crystal	symmetry	case	method	result
Ta$_{2}$NbAl$_{9}$	I4/mmm, #139	-	r²SCAN	average DOS within approximately ±0.4 eV of the Fermi level 0.158 states/eV per atom
Sc2HfRu3	P-3m1	Ni substituting for Ru (next to 1 Hf and 7 Sc), 1 in 18	r²SCAN	average DOS within approximately ±0.4 eV of the Fermi level 0.543 states/eV per atom
Sc$_{2}$AuAl$_{3}$	R$\bar{3}$m, #166	Au$_{Sc}$[0] defect, supercell size: 24 atoms	BEEF-vdW	average DOS within approximately ±0.4 eV of the Fermi level 0.654 states/eV per atom
Fe2NiAl3	P4/mmm	In substituting for Al (next to 6 Al and 8 Fe), 1 in 12	GGA-PBEsol	average DOS within approximately ±0.4 eV of the Fermi level 0.834 states/eV per atom; near-E$_{F}$ spin polarization -35.24 %; net magnetic moment of the simulation cell (spin only) 3.257 μ_B; highest spin magnetic moment among all atomic sites 0.444 μ_B
zinc germanium diarsenide	P$\bar{4}$m2, #115	Bi$_{Ge}$ defect, site fraction 1/8	DFT-LDA	average DOS within approximately ±0.4 eV of the Fermi level 0.139 states/eV per atom
Sc$_{4}$GaC$_{2}$Bi	P$\bar{6}$m2, #187	Vac$_{Bi}$[0] defect, supercell size: 32 atoms	WC	average DOS within approximately ±0.4 eV of the Fermi level 0.472 states/eV per atom
Fe$_{7}$PdB$_{4}$	Immm, #71	near configuration	GGA-PBEsol	average DOS within approximately ±0.4 eV of the Fermi level 0.793 states/eV per atom; near-E$_{F}$ spin polarization -20.73 %; net magnetic moment of the simulation cell (spin only) 25.47 μ_B; highest spin magnetic moment among all atomic sites 2.085 μ_B; energy of the pair relative to the two isolated defects 0.014 eV
Hf4ZnN3	P63/mmc	Co substituting for Zn, 1 in 6	r²SCAN	average DOS within approximately ±0.4 eV of the Fermi level 0.345 states/eV per atom
NbMoW$_{12}$Al$_{2}$	C2/m, #12	-	r2SCAN+SOC	average DOS within approximately ±0.4 eV of the Fermi level 0.509 states/eV per atom; ΔH$_{mix}$ relative to MoW$_{6}$Al (R$\bar{3}$m) and NbW$_{6}$Al (R$\bar{3}$m) -0.538 meV atom⁻¹
Fe$_{4}$RuSi$_{7}$	I4/mmm, #139	near configuration	HLE17	average DOS within approximately ±0.4 eV of the Fermi level 0.542 states/eV per atom
LaY$_{3}$Te$_{4}$	Cmmm, #65	Vac$_{Y}$[0] defect (site 1 of 2), supercell size: 48 atoms	HSE	average DOS within approximately ±0.4 eV of the Fermi level 0.506 states/eV per atom
SrAu4CuGa2	R-3m	-	r2SCAN+SOC	average DOS within approximately ±0.4 eV of the Fermi level 0.329 states/eV per atom
Sr$_{2}$Ag$_{4}$In$_{3}$Al	P$\bar{4}$m2, #115	Ag$_{In}$[0] defect (4-fold site), supercell size: 30 atoms	OFR2	average DOS within approximately ±0.4 eV of the Fermi level 0.495 states/eV per atom
TiMo2Al8	Cm	neutral Al vacancy (site 8 of 8), 33-atom cell	r²SCAN	average DOS within approximately ±0.4 eV of the Fermi level 0.385 states/eV per atom
NiAl	I41/amd	neutral Al vacancy, 36-atom cell	HSE	average DOS within approximately ±0.4 eV of the Fermi level 0.254 states/eV per atom
MoPd$_{9}$Ag$_{2}$	P4/mmm, #123	Pt$_{Pd}$ defect (site 1 of 4), site fraction 1/18	GGA-PBEsol	average DOS within approximately ±0.4 eV of the Fermi level 1.006 states/eV per atom